TaAuAg, (110) film, about 8 Å thick, with Cd for the outermost Ag
functional: MS-PBEl
work function Φ: 4.41 eV

manganese copper germanide Mn₃Cu₄Ge₂ [P6̄2m], (101̄0) face, 17.9 Å film
functional: r2SCAN
work function Φ: 4.35 eV

PbTe3 [P4/nmm], (100) surface, 13.4 Å film
functional: HSE06
remark: doubtful
work function Φ: 4.57 eV

Ca2Zn3 [Immm], (100) surface, 6.6 Å film
functional: PBEsol
work function Φ: 3.11 eV

Ti3TaRu4 [P4/mmm], (110) surface, 10.9 Å film
functional: BEEF-vdW
work function Φ: 4.68 eV

Ta-Mo compound Ta₅Mo [C2/m], (100) face, 9.8 Å film
functional: HSE06
work function Φ: 3.75 eV

yttrium nickel gallium silicide Y₃NiGa₃Si₂ [P6̄2m], (101̄0) face, 5.9 Å film
functional: HSEsol
work function Φ: 3.46 eV

Ti-Ni-Sn compound Ti₂Ni₂Sn [P4₂/mnm], (100) face, 6.7 Å film
functional: HISS
work function Φ: 3.76 eV

ordered Ba₀.₅Sr₀.₅, (10-10) film, about 11 Å thick, with Ca for the outermost Ba
functional: PBEsol
work function Φ: 2.62 eV

AuCuIn, (001) film, about 14 Å thick (on the ordered crystal's own axes), with Al for the outermost In
functional: PBEsol
work function Φ: 4.67 eV

Sc4SiPS2, (100) film, about 10 Å thick, with Al for the outermost Sc
functional: HSE06
work function Φ: 4.54 eV

Cs2NbCl4I2 [I4/mmm], (100) surface, 11.6 Å film
functional: PBEsol
work function Φ: 4.27 eV

titanium chromium aluminum nitride Ti₄CrAlN₂ [P6̄m2], (112̄0) face, 4.4 Å film
functional: LDA
work function Φ: 3.28 eV

rhombohedral trinickel diselenide, (101̄0) face, 10.3 Å film
functional: r2SCAN+rVV10
work function Φ: 5.05 eV

Hf₂ZrC₂N [P3̄m1], (101̄0) face, 5.6 Å film
functional: PBEsol
work function Φ: 4.26 eV

Nb-Sn compound Nb₂Sn [I4/mmm], (001) face, 4.5 Å film
functional: HISS
work function Φ: 3.33 eV